Computed values

Task: estimate the PBEsol ΔSCF on r²SCAN+rVV10 geometries result for a C atom (in C6H20HfLaN3O2; bonded to 3 H, N and La) of the adsorbed product of the step La-O-H* + Hf(NMe2)4 → La-O-Hf(NMe2)3* + HNMe2 (earlier: LaCp3 binds at O-H and loses Cp as CpH, then H2O replaces the grafted group's Cp with OH, releasing CpH (twice)) on OH-terminated α-cristobalite SiO2(101) bearing 4.9 single Si–OH groups per square nanometer (surface coverage 0.61 nm⁻²) (remark: its lab check passed, but had no case like this; the product may have lower forms; less sure, as electrons probably drifted into a level that the hole pulls down).
Answer: C 1s core-level binding energy (CLBE, from the surface's pre-adsorption vacuum level, aligned to one measured peak) 291.65 eV

Task: estimate the r²SCAN ΔSCF on r²SCAN+rVV10 geometries result for a C atom (in C2H5O; bonded to 2 H, O and C) of reacted Si(OEt)4 (split into C6H15O3Si (on Ir and O) and C2H5O (on Ir)) on Ir(111), with a quarter layer of O in fcc hollows (2×2) (coverage 0.98 per nm²) (remark: its lab check passed, but had no case like this; other products may be lower).
Answer: C 1s core-level binding energy relative to EF (calibrated against one experimental peak) 284.74 eV

Q: What does r²SCAN ΔSCF on r²SCAN+rVV10 geometries give for a C atom (in C9H21O3Ti; bonded to H, O and 2 C; one of 3 alike) of the adsorbed product of the step N-H* + Ti(OiPr)4 → N-Ti(OiPr)3* + iPrOH on β-Si3N4 (0001) with surface densities of 6.0 nm⁻² for NH2 and 6.0 nm⁻² for NH (surface coverage 0.67 nm⁻²) (remark: its lab check passed, but had no case like this; the product may have lower forms)?
A: The C 1s core-level binding energy (CLBE, from the surface's pre-adsorption vacuum level, aligned to one measured peak) is 290.79 eV.

Task: estimate the r²SCAN ΔSCF on r²SCAN+rVV10 geometries result for a C atom (bonded to 3 H and N; one of 3 alike) of intact adsorbed NMe3 on clean Si(100)-p(2×2) surface with asymmetric dimers (surface coverage 0.85 nm⁻²).
Answer: C 1s core-level binding energy (CLBE, from the surface's pre-adsorption vacuum level, aligned to one measured peak) 291.24 eV